Simulation summary

K₂NbRuO₆ [Fm3̄m, No. 225]
functional: GGA-PBEsol
E_form: -2.0 eV atom⁻¹

Ni₂Au [P3̄m1, No. 164]
functional: rSCAN
density of states within about 0.2 eV of the Fermi energy: 1.127 states/eV per atom
mean Fermi velocity ⟨vF⟩: 2.917 10⁵ m/s
DOS spin polarization near EF: -73.77 %
largest single-site spin moment (m_max): 0.751 Bohr magnetons

orthorhombic PbO, at 2 GPa
functional: HSE06+D3
electron effective mass: 0.31 m_0

B2Al4As5P [P3m1]
functional: optB88-vdW
calculated Eg (direct): 0.499 eV

NaBrF₂ [R3̄m, No. 166], at 5 GPa
functional: SCAN+rVV10
harmonic average of the effective mass of holes over crystal directions: 0.971 m_0

In₄NP₃ [P3m1, No. 156]
functional: r²SCAN
calculated electronic band gap: 0.0 eV

MgHfPtZn [P-42m]
functional: r²SCAN
ρ: 11.32 g/cm3
mean distance to the closest neighbouring atom: 2.792 angstrom
a-axis lattice constant: 6.486 angstrom
lattice constant c: 6.461 angstrom

TiCo₇ [P6̄m2, No. 187]
functional: r²SCAN
remark: doubtful
cell volume per atom: 11 Å³/atom